Simulation summary

At the r2SCAN meta-GGA level, BaAl2O(BO3)2 (R32) shows an average vibrational frequency of the barium atoms of 96 cm-1, an average vibrational frequency of the aluminum atoms of 489 cm-1, an average vibrational frequency of the boron atoms of 918 cm-1 and an average vibrational frequency of the oxygen atoms of 494 cm-1.